Co3 Mo1 Si4 (R3, No. 146) was studied in MACE-MPA-0 (machine-learned potential), where its formation energy equals -0.5 eV atom⁻¹. Au1 Sc1 Se2 (P3m1, No. 156) (lattice fixed to that of AgScSe2) was studied in DD-RSH-CAM, where its theoretical bandgap equals 1.6 eV. Within GGA-PBEsol, Cs2 F6 Na1 Zn1 (Fm-3m, No. 225) is found to have a mass density of 4.753 g/cc, an average nearest-neighbor distance ⟨dNN⟩ of 2.231 Å, a unit-cell edge length a of 8.681 Å and a Cs-site bond length averaged over the 12 nearest neighbours of 3.076 Å. C20H8S2 (P21/c) (at 2 GPa) was studied in rVV10 (remark: doubtful), where its hole effective mass mh* harmonically averaged over directions equals 4.238 mₑ. Within PET-OMAD-S (machine-learned potential), N5 Y4 Zr1 (I4/m, No. 87) is found to have a volume of 14 Å^3/atom. Ag1 Al4 Co3 (P4/mmm, No. 123) (pressurized to 6 GPa) was studied in PET-MAD-S 1.6 (machine-learned potential), where its volume equals 12 Å^3/atom. Cd4 S1 Te3 (Amm2, No. 38) was studied in HSE06 (remark: doubtful: two programs disagree under PBEsol), where its volume equals 34 Å^3/atom. C2 Si1 Sn1 Ti4 (P-6m2, No. 187) (uniaxially strained by -1% along [11-20]) was studied in r2SCAN+D3(BJ)-ATM, where its electronic density of states near the Fermi level (within about 0.2 eV) equals 0.389 states/eV per atom, its strain energy equals 1.154 meV/atom and its stress along the uniaxial loading direction (positive for tension) equals -2.675 GPa. Cr1 Mn1 Pt6 (P4/mmm, No. 123) (under biaxial strain of +2% in the (110) plane) was studied in LAK, where its magnetic moment per atom equals 1.1 μB per atom. Within r2SCAN+rVV10, Pt2 Se8 Sn1 V1 (P2/m, No. 10) is found to have a volume of 22 Å^3/atom. Within GGA-PBEsol, K2OsO2F4 (C2/m) (remark: doubtful: two programs disagree under PBEsol) is found to have a hole effective mass mh* harmonically averaged over directions of 8.420 mₑ. Within GGA-PBEsol, Cs1 Cu1 F6 (R-3, No. 148) is found to have a volume of 16 Å^3/atom. Within RPA@r2SCAN, SbAlO3 (R3m) is found to have a formation energy of -2.3 eV atom⁻¹. Ag1 Ir1 O6 Pt2 (R3, No. 146) was studied in SevenNet-0 (machine-learned potential), where its Voigt–Reuss–Hill shear modulus equals 27.03 GPa, its Hill Young's modulus EH equals 75.61 GPa, its second-order elastic constant C11 equals 186.0 GPa, its second-order elastic constant C12 equals 139.5 GPa, its second-order elastic constant C13 equals 96.00 GPa and its second-order elastic constant C33 equals 131.3 GPa. Within HSE06, Ag5 Cl1 Se2 (C2/m, No. 12) is found to have a theoretical smallest direct gap of 2.373 eV and a hole effective mass mh* harmonically averaged over directions of 0.825 mₑ. Mg1 O3 Sn2 (C2/m, No. 12) (under biaxial strain of -3% in the (001) plane) was studied in HSE06+D3, where its theoretical bandgap equals 2.1 eV. Cs1 H1 Pb1 (P21/m, No. 11) (lattice fixed to that of CsSnH) was studied in PET-MAD-S 1.6 (machine-learned potential), where its Voigt–Reuss–Hill shear modulus equals 7.55 GPa, its Hill Young's modulus EH equals 18.94 GPa, its Poisson's ratio from the Hill-averaged bulk and shear moduli equals 0.255, its longitudinal sound speed in the polycrystalline material equals 2.040 km/s, its isotropic aggregate VS equals 1.170 km/s and its θD^el equals 119.2 K. Within HSE06, As1 Rh4 Sb3 Zr4 (P-43m, No. 215) is found to have a theoretical bandgap of 1.6 eV. In1 Rh4 Sc2 Zn1 (R-3m, No. 166) was studied in GGA-PBEsol, where its volume equals 15 Å^3/atom. In2Ga3N5 (R3m) was studied in GGA-PBEsol (remark: doubtful: the gap is so narrow that the bands may be inverted), where its hole effective mass mh* harmonically averaged over directions equals 0.159 mₑ. Within HSE06, magnesium aluminium oxide spinel (Fd-3m, No. 227) (+1.5% strain along [111], no Poisson relaxation) is found to have an average nearest-neighbor distance ⟨dNN⟩ of 1.927 Å, a shortest Al–neighbor distance in the first coordination shell of 1.919 Å and a first-shell Al bond distance (max.) of 1.928 Å. Within GAM, Bi1 In2 Se1 (P4/mmm, No. 123) is found to have a formation energy of 0.0 eV atom⁻¹. Al6AsN5 (Cm) was studied in GGA-PBEsol, where its formation energy equals -1.1 eV atom⁻¹. Al1 In4 P1 Sb4 (Imm2, No. 44) was studied in PET-OMAD-S (machine-learned potential), where its θD^el equals 205.3 K.